Calculated properties

Q: What does r²SCAN+rVV10 give for Bi2 In2 Sr1 (P63/mmc, hexagonal) (NSP calculation)?
A: The V/N is 35.6 Å^3/atom.

Q: What does r²SCAN give for Ni1 Tc1 (P4/mmm, tetragonal)?
A: The total magnetic moment per atom is 0.28 μ_B/atom.

Q: What does r²SCAN give for Be1 F6 K1 Y1 (P21/m, monoclinic)?
A: The G is 27 GPa and the tensile modulus is 69 GPa.

Task: estimate the HSE06 result for In1 Mo3 Te3 (P63/m, hexagonal).
Answer: calculated VBM–CBM gap 0.00 eV
In the lab, In1 Mo3 Te3 (P63/m) shows a band gap of 0 eV (a metal, no gap).

Task: estimate the r²SCAN result for delafossite AgScO2 (R-3m, rhombohedral).
Answer: E_form -2.50 eV atom⁻¹

Task: estimate the revTPSS result for La2 Os1 (Pnma, orthorhombic).
Answer: total magnetic moment per atom 0.00 μ_B/atom

Q: What does r²SCAN give for Ca1 O6 Pb1 Ti2 (Amm2, orthorhombic)?
A: The density ρ is 5.72 g/cm3, the signed distance to the hull of all other phases (positive above) is 13 meV/atom and the cohesive energy is 6.11 eV atom⁻¹.

Q: What does r²SCAN give for the Al4 Ba1 Se7 (100) surface (Pc, monoclinic) (remark: may be polar)?
A: The surface energy per unit area is 0.48 J/m2.

Task: estimate the r²SCAN result for Ag2 Ge1 Pb1 S4 (Ama2, orthorhombic).
Answer: V/N 22.8 Å^3/atom

Q: What does r²SCAN+rVV10 give for P2 S6 Sn1 (R3, rhombohedral)?
A: The ΔE_rxn for S(s) loss is 0.40 eV per S atom and the first-step mass loss due to S release is 25.8 %.

Q: What does derived from the RPA on the spins' coupling (on r²SCAN+U's orbitals) give for Mn1 O4 Tb1 (I41/amd, tetragonal)?
A: The RPA energy of the ferromagnetic state relative to the most stable antiparallel order is 11 meV per magnetic atom.

Task: estimate the r²SCAN result for the (061) surface of TbCuSi2 (Cmcm).
Answer: vacuum work function 4.10 eV

Task: estimate the r²SCAN+U result for F6 Mg1 Ni2 (P-31m, trigonal).
Answer: E_form -2.79 eV atom⁻¹

Q: What does r²SCAN give for B1 Ge3 V5 (P63/mcm, hexagonal) (NSP calculation)?
A: The bulk elastic modulus is 198 GPa.

Q: What does r²SCAN give for the (11-20) surface of Zr5Sn3Si (P63/mcm)?
A: The vacuum work function is 4.04 eV.

Q: What does r²SCAN give for the (0001) surface of Sc2C (P-3m1)?
A: The surface energy per unit area is 0.97 J/m2.

Q: What does r²SCAN give for Al5 Mn2 Sc1 (I4/mmm, tetragonal)?
A: The E_form is -0.39 eV atom⁻¹.

Task: estimate the r²SCANh result for Cu1 K2 P1 (Cmcm, orthorhombic).
Answer: total magnetic moment per atom 0.00 μ_B/atom

Q: What does r²SCAN give for Cd1 F6 K2 Zn1 (P4/mmm, tetragonal)?
A: The total magnetic moment per atom is 0.00 μ_B/atom.

Q: What does r²SCAN+rVV10 give for Nd5SbTe4 (I4/m) (remark: 4f moments left out)?
A: The total magnetic moment per atom is 0.00 μ_B/atom.

Q: What does the RPA on the bulk modulus (on r²SCAN's orbitals) give for Zr3NiO (Cmcm)?
A: The bulk modulus K calculated within the RPA is 163 GPa.

Task: estimate the r²SCAN+U+rVV10 result for Li1 O6 V3 (P1, triclinic).
Answer: density ρ 4.38 g/cm3 and signed distance to the hull of all other phases (positive above) 31 meV/atom

Task: estimate the r²SCAN result for ThCr2Si2-type ScCo2Si2.
Answer: E_form -0.72 eV atom⁻¹

Task: estimate the r²SCAN result for Mo1 N4 Ti3 (Pm-3m, cubic).
Answer: V/N 9.6 Å^3/atom

Task: estimate the the RPA on formation and cohesion (on r²SCAN's orbitals) result for Ca3 Ge4 Pt4 (Immm, orthorhombic).
Answer: formation energy E_f at the RPA level -0.75 eV atom⁻¹ and E_coh (RPA) 4.61 eV atom⁻¹

Task: estimate the r²SCAN+rVV10 result for B1 F5 Mg1 (C2/c, monoclinic).
Answer: density ρ 2.75 g/cm3, signed distance to the hull of all other phases (positive above) 17 meV/atom and cohesive energy 5.21 eV atom⁻¹

Task: estimate the r²SCAN result for C1 Hf1 In1 Nb1 (P63mc, hexagonal).
Answer: V/N 16.6 Å^3/atom

Task: estimate the r²SCAN result for Co7 Fe1 (Im-3m, cubic).
Answer: V/N 11.1 Å^3/atom

Task: estimate the r²SCAN result for SrNiSi3 (I4mm).
Answer: bulk elastic modulus 97 GPa

Task: estimate the HSE06 result for Gd3 In1 O6 (Ia-3, cubic).
Answer: V/N 15.1 Å^3/atom

Task: estimate the r²SCAN result for the Ga2 S1 Si1 (211) surface (I-42d, tetragonal).
Answer: surface energy per unit area 0.79 J/m2

Q: What does HSE06 give for Ca2 I1 P1 (R-3m, rhombohedral)?
A: The calculated VBM–CBM gap is 2.45 eV.